Calculated properties

Task: estimate the the RPA on a reaction (on r2SCAN's orbitals) result for the calcium ruthenium hydride Ca$_{2}$RuH$_{4}$ (Cmcm, No. 63).
Answer: RPA decomposition energy per H$_{2}$ released 1.59 eV per molecule

Q: What does the RPA on a reaction (on r2SCAN's orbitals) give for the sodium calcium iridium hydride NaCaIrH$_{6}$ (F$\bar{4}$3m, No. 216)?
A: The RPA decomposition energy per H$_{2}$ released is 1.36 eV per molecule.

Q: What does the RPA on a reaction (on r2SCAN's orbitals) give for the potassium magnesium hydride K$_{6}$MgH$_{8}$ (Fm$\bar{3}$m, No. 225)?
A: The RPA decomposition energy per H$_{2}$ released is 0.89 eV per molecule.

Task: estimate the the RPA on a reaction (on r2SCAN's orbitals) result for Mg2RuH6 (Fm-3m).
Answer: RPA decomposition energy per H$_{2}$ released 0.73 eV per molecule

Task: estimate the the RPA on a reaction (on r2SCAN's orbitals) result for the strontium ruthenium hydride Sr$_{2}$RuH$_{6}$ (Fm$\bar{3}$m, No. 225).
Answer: RPA decomposition energy per H$_{2}$ released 1.88 eV per molecule